Simulation summary

[PBEsol ΔSCF on r2SCAN+rVV10 geometries] hydroxylated hexagonal La2O3(0001) (10.0 OH/nm²), surface O atom (bonded to H and 2 La; accepting an H bond from O; level with the adsorbate-free surface's top heavy atom) beside the adsorbed product of the step O-H* + O-AlEt2* → (O)2AlEt* + C2H6 (earlier: AlEt3 monomer binds at O-H and loses Et as C2H6), areal coverage of 0.83 per square nanometer (remark: its lab check passed, but had no case like this; one of several forms of this termination; the surface is metastable, as it has a lower form; the substrate's O line converged slowly; the product may have lower forms; a little less sure, as it converged slowly): O 1s relative binding energy (substrate line set to zero) = 1.98 eV
[HSE06 ΔSCF on r2SCAN geometries] beta-Ga2O3 (space group C2/m), In on Ga's site next to Mg on Ga's site, charge -1, on the Ga site with 6 O at 1.94 to 2.07 Å, atom: O with 2 Ga at 1.84 to 2.01 Å, 1 Mg at 2.07 Å and 1 In at 2.17 Å, 2.1 Å from the defect (remark: such values missed their lab check): O 1s binding energy shift with respect to the corresponding site in the pristine bulk = -0.72 eV, O 1s BE shift referenced to the mean over O sites in the pristine host = -0.62 eV